Computed values

Crystal & System & Functional & Remark & (E_slab − N·E_bulk)/(2A), with E_bulk at the same strain as the slab [J m⁻²] & E − E_bulk(monoclinic P21/c, unstrained) [meV per cation] \\
\hline
Pca2_1 Hf0.5Zr0.5O2 (111) slab in vacuum (5 cation layers) & clean slab, biaxial strain of +3%, polar axis along c, alternating Hf/Zr layers & one-shot HSE06 on r2SCAN+rVV10 orbitals and geometries & not checked against measurements; includes the effect of the field from its faces' net charge & 1.325 & 522.1 \\